DFT results

## Ti2Ru4IrAl3 in P4mm
PET-OMat-S (machine-learned potential) results
remark: without LO-TO splitting
highest-frequency Γ mode without LO–TO splitting: 371 cm⁻¹

## In1 Se1 in Pnnm
HSE06 hybrid DFT results
theoretical bandgap energy: 1.6 eV
measured: In1 Se1 (phase not stated): band gap 1.3 eV (298 K, direct, bulk)